compound, symmetry, case, method, result
Hf2Nb2TiC5, R3m, "Mn substituting for Ti, 1 in 4", PBEsol, density of states within about 0.4 eV of the Fermi energy 0.297 states/eV per atom; spin polarisation in the vicinity of the Fermi level -4.35 %; total spin moment m_s of the cell 1.8 μB; highest spin moment of any atom 2.028 μB
B6 Hf1 Sc2, P6/mmm, "(10-10)-oriented surface, film thickness 4.7 Å", r2SCAN, surface energy γ 3.1 J/m2